| crystal | space group | case | functional | result | experiment |
|---|---|---|---|---|---|
| CaGaGe | P63/mmc | - | r2SCAN+rVV10 | mass per unit volume 4.64 g cm⁻³; decomposition energy ΔE_d (compound minus competing phases) -26 meV/atom; cohesive energy E_c 3.73 eV/atom; D(E_F) 0.24 per eV per atom | - |
| CdS | P6222 | - | r2SCAN meta-GGA | mass per unit volume 5.33 g cm⁻³; decomposition energy ΔE_d (compound minus competing phases) 93 meV/atom; cohesive energy E_c 2.73 eV/atom | CdS (P63mc): cohesive energy = 538 kJ/mol (heats of formation); CdS (hexagonal, P63mc): density = 4.8 g/cm³ |
| YCuOSe | P4/nmm | - | GGA-PBEsol | mass per unit volume 6.49 g cm⁻³; decomposition energy ΔE_d (compound minus competing phases) 10 meV/atom | - |
| Mg2In2Se5 | P-3m1 | - | r2SCAN+rVV10 | mass per unit volume 4.86 g cm⁻³; decomposition energy ΔE_d (compound minus competing phases) 11 meV/atom; cohesive energy E_c 3.52 eV/atom | - |
| BaSrLaBiO6 | P-1 | - | r2SCAN meta-GGA | mass per unit volume 6.73 g cm⁻³; decomposition energy ΔE_d (compound minus competing phases) 11 meV/atom; cohesive energy E_c 5.30 eV/atom | - |
| Pt15Sc16VO56 | R-3m | - | r2SCAN meta-GGA | mass per unit volume 7.98 g cm⁻³; decomposition energy ΔE_d (compound minus competing phases) 13 meV/atom; cohesive energy E_c 5.77 eV/atom | - |
| L10 VPt | - | - | r2SCAN meta-GGA | mass per unit volume 14.38 g cm⁻³; decomposition energy ΔE_d (compound minus competing phases) 41 meV/atom; cohesive energy E_c 5.81 eV/atom; D(E_F) 0.64 per eV per atom | - |
| Bi8CuSi7O28 | P1 | - | r2SCANh | mass per unit volume 6.63 g cm⁻³; decomposition energy ΔE_d (compound minus competing phases) 96 meV/atom | - |
| Na2Mn2C12O12·2H2O | P21/c | - | r2SCAN meta-GGA | mass per unit volume 2.33 g cm⁻³; decomposition energy ΔE_d (compound minus competing phases) 143 meV/atom; cohesive energy E_c 5.47 eV/atom | - |
| Fe3Al2Si3 | P-1 | - | r2SCAN meta-GGA | mass per unit volume 5.31 g cm⁻³; decomposition energy ΔE_d (compound minus competing phases) -14 meV/atom; cohesive energy E_c 4.69 eV/atom | - |
| ZrTa24W7 | Fm-3m | - | r2SCAN meta-GGA | mass per unit volume 16.89 g cm⁻³; decomposition energy ΔE_d (compound minus competing phases) 46 meV/atom; cohesive energy E_c 7.90 eV/atom; D(E_F) 1.12 per eV per atom | - |
| GdLuO3 | Pnma | - | r2SCAN meta-GGA | mass per unit volume 9.19 g cm⁻³; decomposition energy ΔE_d (compound minus competing phases) 46 meV/atom; cohesive energy E_c 7.12 eV/atom | - |
| Ti3N2 | R-3c | - | r2SCAN+rVV10 | mass per unit volume 5.15 g cm⁻³; decomposition energy ΔE_d (compound minus competing phases) 54 meV/atom; cohesive energy E_c 6.55 eV/atom; D(E_F) 0.39 per eV per atom | - |
| franklinite (ZnFe2O4) | - | - | r2SCAN+U | mass per unit volume 5.31 g cm⁻³; decomposition energy ΔE_d (compound minus competing phases) 0 meV/atom | density = 5.34 g/cm³ |
| Zn8Ti7NbF48 | R-3 | - | r2SCAN0 | mass per unit volume 3.66 g cm⁻³; decomposition energy ΔE_d (compound minus competing phases) 5 meV/atom | - |
| Mg2Ga2SeS4 | P-3m1 | - | r2SCAN+rVV10 | mass per unit volume 3.54 g cm⁻³; decomposition energy ΔE_d (compound minus competing phases) 42 meV/atom; cohesive energy E_c 3.91 eV/atom | - |
| Zr6C2N | P42/mnm | - | r2SCAN meta-GGA | mass per unit volume 6.42 g cm⁻³; decomposition energy ΔE_d (compound minus competing phases) 52 meV/atom; cohesive energy E_c 6.94 eV/atom; D(E_F) 0.65 per eV per atom | - |
| CrCoPt2 | P4/mmm | - | r2SCAN meta-GGA | mass per unit volume 14.91 g cm⁻³; decomposition energy ΔE_d (compound minus competing phases) 44 meV/atom; cohesive energy E_c 5.15 eV/atom; D(E_F) 0.59 per eV per atom | - |
| Cu2CdSnSe2S2 | C2 | - | r2SCAN+rVV10 | mass per unit volume 5.36 g cm⁻³; decomposition energy ΔE_d (compound minus competing phases) 19 meV/atom; cohesive energy E_c 3.54 eV/atom | - |
| BaIn2Ge2 | P-3m1 | - | r2SCAN meta-GGA | mass per unit volume 5.97 g cm⁻³; decomposition energy ΔE_d (compound minus competing phases) 0 meV/atom; cohesive energy E_c 3.36 eV/atom; D(E_F) 0.07 per eV per atom | - |
| Hf2Ti2N3 | C2/m | - | GGA-PBEsol | mass per unit volume 9.93 g cm⁻³; decomposition energy ΔE_d (compound minus competing phases) 1 meV/atom; D(E_F) 0.44 per eV per atom | - |
| La2SbO2 | I4/mmm | - | r2SCAN meta-GGA | mass per unit volume 6.21 g cm⁻³; decomposition energy ΔE_d (compound minus competing phases) 17 meV/atom; cohesive energy E_c 6.17 eV/atom; D(E_F) 0.17 per eV per atom | - |
| Ti12Ni4CdAl8C4 | F-43m | no spin | r2SCAN meta-GGA | mass per unit volume 5.07 g cm⁻³; cohesive energy E_c 5.21 eV/atom; D(E_F) 0.68 per eV per atom | - |
| ScIn15Sb16 | Cm | - | r2SCAN+rVV10 | mass per unit volume 5.54 g cm⁻³; decomposition energy ΔE_d (compound minus competing phases) 47 meV/atom; cohesive energy E_c 2.97 eV/atom | - |
| BaAu5 | P6/mmm | - | r2SCAN+rVV10 | mass per unit volume 14.26 g cm⁻³; decomposition energy ΔE_d (compound minus competing phases) -39 meV/atom; cohesive energy E_c 4.01 eV/atom; D(E_F) 0.48 per eV per atom | - |
| Ir2InB2 | I4/mmm | - | r2SCAN meta-GGA | mass per unit volume 13.70 g cm⁻³; decomposition energy ΔE_d (compound minus competing phases) 15 meV/atom; cohesive energy E_c 6.02 eV/atom; D(E_F) 0.35 per eV per atom | - |
| CaAs2O6 | P-31m | - | r2SCAN meta-GGA | mass per unit volume 4.59 g cm⁻³; decomposition energy ΔE_d (compound minus competing phases) -73 meV/atom; cohesive energy E_c 4.70 eV/atom | - |
| ordered Mg0.2Zn0.8Ag | P4/mmm | - | r2SCAN meta-GGA | mass per unit volume 8.57 g cm⁻³; decomposition energy ΔE_d (compound minus competing phases) 16 meV/atom; cohesive energy E_c 2.26 eV/atom; D(E_F) 0.23 per eV per atom | - |
| LiNbO3-type ZnSnO3 | R3c | - | r2SCAN+rVV10 | mass per unit volume 6.91 g cm⁻³; decomposition energy ΔE_d (compound minus competing phases) 22 meV/atom; cohesive energy E_c 4.56 eV/atom | - |
| Sr23PbNb4O32 | Cm | - | r2SCAN meta-GGA | mass per unit volume 4.94 g cm⁻³; decomposition energy ΔE_d (compound minus competing phases) 96 meV/atom; cohesive energy E_c 5.59 eV/atom | - |
| Ag8Zn4Sc3NbF28 | P1 | - | r2SCAN meta-GGA | mass per unit volume 5.13 g cm⁻³; decomposition energy ΔE_d (compound minus competing phases) 73 meV/atom; cohesive energy E_c 4.23 eV/atom | - |
| double perovskite La2MgSnO6 | - | - | r2SCAN meta-GGA | mass per unit volume 6.61 g cm⁻³; decomposition energy ΔE_d (compound minus competing phases) -13 meV/atom; cohesive energy E_c 6.06 eV/atom | - |